Computed values

We ran GFN1-xTB (tight binding) on 1T-NbSe2 (P-3m1) (-1% biaxial strain in the (0001) plane) and found that its lowest optical phonon frequency at Γ (imaginary shown as negative) is 107.4 cm⁻¹.
When PbSiAs2 (R3m) is calculated with LDA, the lowest optical phonon frequency at Γ (imaginary shown as negative) is 34.11 cm⁻¹.
When intermetallic Cd$_{3}$Ag$_{5}$ (Pm, no. 6) is calculated with SevenNet-0 (machine-learned potential), the lowest optical phonon frequency at Γ (imaginary shown as negative) is 44.65 cm⁻¹.
When cubic RuSe$_{2}$ is calculated with PBEsol, the lowest optical phonon frequency at Γ (imaginary shown as negative) is 135.7 cm⁻¹.
When GeSi2 (P-3m1) (+1% biaxial strain in the (0001) plane) is calculated with PBEsol, the lowest optical phonon frequency at Γ (imaginary shown as negative) is 68.33 cm⁻¹.
We ran SevenNet-0 (machine-learned potential) on intermetallic ZnZr$_{2}$ (I4/mmm, no. 139) and found that its lowest optical phonon frequency at Γ (imaginary shown as negative) is 123.6 cm⁻¹.
When Ti3C2Ge (P63/mmc) is calculated with PBEsol, the lowest optical phonon frequency at Γ (imaginary shown as negative) is 85.89 cm⁻¹.
We ran MACE-MPA-0 (machine-learned potential) on Ir$_{3}$PdGeSi (Pmma, no. 51) and found that its lowest optical phonon frequency at Γ (imaginary shown as negative) is -90.97 cm⁻¹.
When HfTiO$_{4}$ (hafnium titanium oxide) (I$\bar{4}$m2, no. 119) ((001) biaxial strain, ε = +2.4%) is calculated with PBEsol, the lowest optical phonon frequency at Γ (imaginary shown as negative) is -199.5 cm⁻¹, the one-third of the trace of the high-frequency dielectric tensor is 5.480, the n$_{avg}$ (long-wavelength limit, mean over directions) is 2.341 and the n$_{e}$ − n$_{o}$ is -0.136. As measured, HfTiO4 (orthorhombic, Pbcn) has a refractive index of 2.2 (film, at 550 nm, annealed, XPS Hf:Ti 0.38:0.62).
We ran rigid-ion Morse (force field) on SiO$_{2}$ (P6$_{4}$22, no. 181) and found that its lowest optical phonon frequency at Γ (imaginary shown as negative) is -75.83 cm⁻¹.
When AgCuCl$_{2}$ (silver copper chloride) (P3m1, no. 156) (at 4 GPa) is calculated with PBE+D4 (remark: doubtful: it relaxed to a cell whose proportions differ from the given one's by over 8%), the lowest optical phonon frequency at Γ (imaginary shown as negative) is 43.56 cm⁻¹.
When V$_{2}$Se$_{8}$I (I422, no. 97) is calculated with PET-MAD-S 1.6 (machine-learned potential), the lowest optical phonon frequency at Γ (imaginary shown as negative) is 30.21 cm⁻¹.
We ran AM05 on BaAlSi (barium aluminum silicide) (P$\bar{6}$m2, no. 187) and found that its lowest optical phonon frequency at Γ (imaginary shown as negative) is 112.5 cm⁻¹.
We ran PET-MAD-S 1.6 (machine-learned potential) on PbZnS2 (P3m1) and found that its lowest optical phonon frequency at Γ (imaginary shown as negative) is 29.58 cm⁻¹.
When GaInAsSb (R3m, no. 160) (at 2 GPa) is calculated with PBE, the lowest optical phonon frequency at Γ (imaginary shown as negative) is 39.88 cm⁻¹.
When GaAl$_{3}$N$_{4}$ (gallium aluminum nitride) (P$\bar{4}$3m, no. 215) ([001], [110] shear strain component = +1.8%) is calculated with PBEsol, the lowest optical phonon frequency at Γ (imaginary shown as negative) is 242.3 cm⁻¹.